DFT results

| crystal | symmetry | case | method | remark | result |
|---|---|---|---|---|---|
| trigonal GaAlNP | P3m1, trigonal | neutral N vacancy, cell size N_atoms = 36 | r2SCAN | - | calculated energy separation between the highest filled and lowest empty states 0.000 eV |
| monoclinic magnesium indium aluminum oxide MgInAlO4 | Cm, monoclinic | Si-for-Al substitution (4-fold site), 1 of 4 replaced | MVS | doubtful | net spin magnetisation per cell 0.121 μ_B; max. atomic spin moment ms 0.028 μ_B |
| Mg3Hf3Zr | P63/m | (0001) surface, 9.9 Å film | PBEsol | - | work function φ 4.1 eV |
| orthorhombic intermetallic AuAg12Sn3 | Amm2, orthorhombic | Ga-for-Sn substitution (site 1 of 2), 1 of 6 replaced | WC | - | DOS within ~0.4 eV of EF 0.292 states/eV per atom |